Crystal; System; Method; Remark; Relaxation volume (charge state -1, electron reservoir at the VBM) [Å^3]; Relaxation volume at charge -1, Fermi level at the bottom of the conduction band [Å^3]; dE_f/dε_∥ ((001) biaxial strain, tension positive, charge state -1, EF = E_VBM) [meV/%]; dE_f/dε for uniaxial stress ∥ [100] (ε > 0 in tension, q = -1, EF = E_VBM, min. over orientations) [meV/%]; max ∂E_form/∂ε for [100] uniaxial stress, tension positive, maximum taken over orientations, charge state q = -1, εF = VBM [meV/%]
4H-SiC; B-O pair (B_C–O_i), in its lowest form at each charge; r2SCAN; not checked against measurements; 14.6; 14.2; -433; -232; -56